DFT-PBEsol gives orthorhombic hafnium zirconium tin oxide (HfZrSn2O8) in #71 a K_0 of 203 GPa.